| Crystal | System | Method | Remark | Specific resistance added to the clean boundary's [fΩ m²] | Specific resistance [fΩ m²] | Mean electron reflection probability [%] | Landauer conductance per area [×10¹⁵ S/m²] |
|---|---|---|---|---|---|---|---|
| Ag-decorated (20-21)[1-210] symmetric tilt grain boundary in hcp Ru | substituting for Ru, 4.18 solute atoms per nm² | r2SCAN + Landauer transport | this method missed its lab check on pure metals' clean boundaries; may not be converged | 0.239 | 0.706 | 51.4 | 0.7291 |
| tin as an impurity at the Σ = 11 (113) symmetrical tilt boundary about [1-10] in b.c.c. molybdenum | substituting for Mo, 3.04 solute atoms per nm² | PBEsol + Landauer transport | the same calculation in r2SCAN missed its lab check on pure metals' clean boundaries; may not be converged | 0.135 | 0.951 | 54.5 | 0.5726 |